Simulation summary

PbGeSi7C in Pm by DFT-PBEsol → energy of mixing from Ge2Si7C and Pb2Si7C in the R3m structure -5.400 meV/atom